DFT results

## scandium aluminum nitride Sc2AlN3 (space group P-3m1, No. 164), (10-10) slab, 10.8 Å thick
DFT (PBEsol) results
remark: doubtful: it includes the strain energy of another functional's geometry
γ_surf: 3.14 J/m2

## 2H-Ag(0001) surface, 4.8 Å thick
PW91 results
γ_surf: 0.87 J/m2
observed: Ag (Fm-3m): mean surface energy 1.14 J/m² (crystal-vapour)

## Ge2N2O (space group Cmc21), (010) surface, 5.8 Å film
MACE-MPA-0 (machine-learned potential) results
γ_surf: 1.41 J/m2

## intermetallic MgAg3(100) surface (space group I4/mmm, No. 139), 8.2 Å thick
PET-OMAD-S (machine-learned potential) results
γ_surf: 1.13 J/m2

## beta-LiAl(110) surface, 15.7 Å thick
PET-OMat-S (machine-learned potential) results
γ_surf: 0.72 J/m2

## Ru(110) surface (space group Fm-3m, No. 225), 9.4 Å thick
EAM (force field) results
γ_surf: 2.90 J/m2

## β-LiAsSe2(010) surface, 5.4 Å thick
DFT (PBEsol) results
γ_surf: 0.16 J/m2

## scandium aluminum nitride ScAlN2 (space group P3m1, No. 156), (11-20) slab, 10.0 Å thick
PET-OMAD-S (machine-learned potential) results
γ_surf: 1.49 J/m2

## hafnium titanium nitride HfTi3N2 (space group Amm2, No. 38), (010) slab, 6.9 Å thick
rev-vdW-DF2 results
remark: doubtful: it includes the strain energy of another functional's geometry
γ_surf: 2.45 J/m2

## molybdenum phosphide MoP4 (space group C2/c, No. 15), (010) slab, 11.1 Å thick
DFT (PBE) results
remark: doubtful: it includes the strain energy of another functional's geometry
γ_surf: 1.97 J/m2

## Al4GeO8(001) surface (space group C2/m, No. 12), 7.6 Å thick
PBE+D3 results
remark: doubtful: it includes the strain energy of another functional's geometry
γ_surf: 1.84 J/m2

## pyrite-type PdAs2(001) surface, 8.9 Å thick
DFT (LDA) results
γ_surf: 1.08 J/m2

## Ni2Ge (space group Pnma), (010) surface, 3.8 Å film
DFT (r2SCAN) results
remark: doubtful: it includes the strain energy of another functional's geometry
γ_surf: 1.79 J/m2

## HfTiO4 (space group Pmn21), (100) surface, 5.8 Å film
DFT (PBE) results
remark: doubtful: it includes the strain energy of another functional's geometry
γ_surf: 0.38 J/m2

## MnVN2 (space group R-3m), (11-20) surface, 7.2 Å film
DFT (PBE) results
γ_surf: 1.46 J/m2

## galena (PbS), (110) slab, 10.6 Å thick
DFT (r2SCAN) results
remark: doubtful: it includes the strain energy of another functional's geometry
γ_surf: 0.54 J/m2